DFT results

Q: What does r2SCAN meta-GGA give for an O atom (bonded to 1 In and 3 Zn; 3.70 Å from the defect) at an O vacancy (charge 0; the missing O was bonded to 2 Ga and 1 Zn; nearest metals Ga at 2.1 Å, Ga at 2.4 Å, Zn at 2.6 Å, In at 3.6 Å and In at 3.6 Å) in a-InGaZnO4 at a low density of 4.75 g/cm³ (remark: not checked against measurements; a learned potential made the glass; with the core hole its sign may differ)?
A: The O 1s binding energy shift without final-state effects, relative to the O average in the defect-free film is 0.18 eV and the ΔEB(O 1s, initial state) with respect to the same site in the defect-free cell is 0.00 eV.